Computed values

Calculations on fcc Ir Σ7 (321)[-111] symmetrical tilt boundary containing C (substituted for Ir where the boundary is most open, one solute atom per 0.83 nm² of grain boundary) with r²SCAN (remark: this method missed its lab check; the solute relaxes over 1 Å off that site) yield an E_seg relative to an interstitial site in bulk Ir (negative if bound) of -0.56 eV.
With r²SCAN, we obtain for B at the Ir(111)/α-quartz SiO2(0001) coincidence interface with O-terminated SiO2 (most stable interstitial configuration, interfacial area of 0.83 nm² per solute, 13:4 surface-cell matching, rotated 13.9°, strains of -0.4% and -0.4% applied to SiO2) (remark: not checked against measurements; an idealized interface, with no sites tried inside the SiO2; the partner has distorted; an atom of the other material was displaced) an E_seg relative to an interstitial site in bulk Ir (negative if bound) of -4.01 eV.
Calculations on N at the coincidence interface between Ir(111) and N-terminated TiN(111) (most stable interstitial configuration, interfacial area of 1.02 nm² per solute, 16:13 surface-cell matching, rotated 13.9°, strains of 0.8% and 0.8% applied to TiN) with r²SCAN (remark: not checked against measurements; an idealized interface, with no sites tried inside the TiN) yield an E_seg relative to an interstitial site in bulk Ir (negative if bound) of -1.59 eV.